Simulation summary

[r2SCAN] ScInAlN₃ in No. 156, at a pressure of 4 GPa: lattice constant a = 3.111 Å, lattice constant c = 7.601 Å, density = 5.964 g/cm³, mean distance to the nearest neighbour = 2.165 Å, shortest distance from In to its first shell of neighbours = 2.264 Å, longest distance from In to its first shell of neighbours = 2.298 Å